Calculated properties

Calculations on GdCuSnSe3 [Cmcm] with r²SCAN yield a number of 5d electrons per gadolinium atom in filled states of 1.9, a number of 4f electrons per gadolinium atom in filled states of 7.1, an occupied Gd 4f band center relative to the valence band maximum of -5.08 eV, a number of 3d electrons per copper atom in filled states of 9.7, an occupied Cu 3d band center relative to the valence band maximum of -2.01 eV and a number of 5s electrons per tin atom in filled states of 1.9.

With r²SCAN, we obtain for cubic CrRh₃ [Pm3̄m, No. 221] an unscreened intraband plasma energy of 6.70 eV, a lowest plasmon energy of 9.48 eV, a plasmonic quality factor −ε1/ε2 at 633 nm of 0.90, an αs (opaque sample) of 22 %, a T_lum (film thickness 10 nm) of 15 % and an interband ε2 averaged over 800–2500 nm of 78.